Calculated properties

bare Ru(0001) slab, reaction Hf(NMe2)4 → C8H23HfN4* + H* (by C-H scission; Hf(NMe2)4 = tetrakis(dimethylamido)hafnium) at a full inhibitor layer of ethanol (bound by EtOH → C2H5O* + ½ H2; 5.7 per nm²), 1.57 nm² of surface per supercell
functional: r2SCAN+rVV10
remark: not checked against measurements; the inhibitors move aside, over an unknown barrier
energy of the transition state with respect to the separated reactants: 0.90 eV
E_a from the adsorbed state: 1.57 eV
ΔE_TS = E_TS(with inhibitor) − E_TS(without inhibitor), best site on each surface: 4.47 eV
ΔE_r for forming the adsorbed products from the non-interacting reactants: 0.23 eV

bare Cu(111) slab, reaction [C6H5N]H* + SiH3(NiPr2) → [C6H5N]SiH3* + HNiPr2 (SiH3(NiPr2) = (diisopropylamino)silane) at a full inhibitor layer of aniline (bound by aniline → C6H6N* + ½ H2; 5.4 per nm²), less one molecule per cell,, 1.48 nm² of surface per supercell
functional: rev-vdW-DF2//r2SCAN+rVV10
remark: not checked against measurements; a higher saddle may lie on the way; an unconfirmed saddle; other bonds change too
energy of the transition state with respect to the separated reactants: 1.49 eV
E_a from the adsorbed state: 1.86 eV

bare W(110), reaction Mo(C6H6)2 → C12H11Mo* + H* (by C-H scission) at a full inhibitor layer of bis(dimethylamino)dimethylsilane (bound by SiMe2(NMe2)2 → SiC4H12N* + C2H6N*; 1.3 per nm²), 1.48 nm² cell
functional: rev-vdW-DF2//r2SCAN+rVV10
remark: not checked against measurements; a structure isn't fully relaxed; the inhibitors move aside, over an unknown barrier
energy of the transition state with respect to the separated reactants: 0.67 eV
ΔE_TS = E_TS(with inhibitor) − E_TS(without inhibitor), best site on each surface: 3.86 eV
ΔE_r for forming the adsorbed products from the non-interacting reactants: 0.11 eV

sp²-bonded a-BN, reaction B-N + H2 → B-H + H-N of one molecule with one B-N bond, arithmetic mean across 3 typical bonds
functional: r2SCAN+rVV10
remark: barely checked against measurements; the glass is a bond-switching model; probably about 0.2 eV too low, to judge by coupled cluster on molecules; at some sites the attacked bond doesn't fully break
ΔE‡ (relative to the separated gas molecule and glass): 1.94 eV
ΔE‡ relative to the molecule's lowest minimum beside the bond: 1.59 eV

fluorosilicate glass (SiOF) with 7% F (modelled as Si36F8O68), reaction Si-F + H2 → Si-H + HF of one molecule with one Si-F bond, at one 1.58 Å bond picked for a low product, with the attacked Si bonded to 1 F and 3 O, and the leaving F to 1 Si
functional: rev-vdW-DF2 on r2SCAN+rVV10 geometries
remark: barely checked against measurements; the glass is a bond-switching model; probably about 0.2 eV too low, to judge by coupled cluster on molecules
ΔE‡ (relative to the separated gas molecule and glass): 2.69 eV
ΔE‡ relative to the molecule's lowest minimum beside the bond: 2.58 eV

Si(001) surface with a 2×1 surface unit cell and Cl termination, reaction SiH2(g) + Cl* → SiH2Cl* (insertion in a surface bond) at a surface Ge atom next to Ge, slab model with a 2.36 nm² lateral cell
functional: rev-vdW-DF2//r2SCAN+rVV10
remark: not checked against measurements; a lower path may exist; a structure isn't fully relaxed
E_TS − E(separated reactants): -1.75 eV

disordered RuO2 layer on Ru(0001), with 3.8 OH per nm² (a model of ruthenium's native oxide), reaction O-H* + Ru(tmm)(CO)3 → O-Ru(CO)3(tmm·H)* (Ru(tmm)(CO)3 = tricarbonyl(trimethylenemethane)ruthenium) at a full inhibitor layer of (dimethylamino)trimethylsilane (bound by SiMe3(NMe2) + H* → SiC3H9* + C2H7N; 2.5 per nm²), 1.57 nm² of surface per supercell
functional: rev-vdW-DF2//r2SCAN+rVV10
remark: not checked against measurements; a surface atom is drawn up, over an unknown barrier; from a constrained structure, not a true saddle; its electronic state is in doubt; one patch of a glass that a learned potential made; the true top may be higher
energy of the transition state with respect to the separated reactants: 1.90 eV
E_a from the adsorbed state: 2.34 eV
ΔE_TS = E_TS(with inhibitor) − E_TS(without inhibitor), best site on each surface: 1.80 eV

amorphous SiO2 with 4.1 OH/nm², reaction O-H* + Hf(MeCp)2Me(OMe) → O-Hf(MeCp)2Me* + MeOH (Hf(MeCp)2Me(OMe) = methoxo(methyl)bis(methylcyclopentadienyl)hafnium) at a full inhibitor layer of (dimethylamino)trimethylsilane (bound by SiMe3(NMe2) + H* → SiC3H9* + C2H7N; 2.8 per nm²), less one molecule per cell,, 1.45 nm² of surface per supercell
functional: rev-vdW-DF2//r2SCAN+rVV10
remark: not checked against measurements; an unconfirmed saddle; one patch of a glass that a learned potential made; the slab has a lower form
energy of the transition state with respect to the separated reactants: -0.03 eV
E_a from the adsorbed state: 0.82 eV
ΔE_TS = E_TS(with inhibitor) − E_TS(without inhibitor), best site on each surface: 0.69 eV